DFT results

- TaRhPt₂ intermetallic (P4/mmm): SevenNet-l3i5 (machine-learned potential) enthalpy of formation -0.66 eV/atom